First-principles data

At the hybrid DFT (HSE06) level, the point defect Re_Zn in indium gallium zinc oxide in R3m (remark: spin-orbit coupling matters here, and is left out; less sure for a partly filled d or f shell; a charge may not be stable; an unsure finite-size correction; the carriers may be the host's own; the host's gap may be too narrow) shows a transition level above valence band (+5/+4) of 0.12 eV and a transition level below conduction band (+5/+4) of 2.91 eV. According to rev-vdW-DF2, S substituting for Mo in free-standing monolayer 2H-MoS2 (remark: such values missed their lab check) has a transition level above valence band (+1/0) of -0.04 eV, a transition level below conduction band (+1/0) of 1.76 eV, a transition level relative to the vacuum level (+1/0) of -6.20 eV, a transition level above valence band (0/-1) of 1.36 eV, a transition level below conduction band (0/-1) of 0.36 eV and a transition level relative to the vacuum level (0/-1) of -4.80 eV.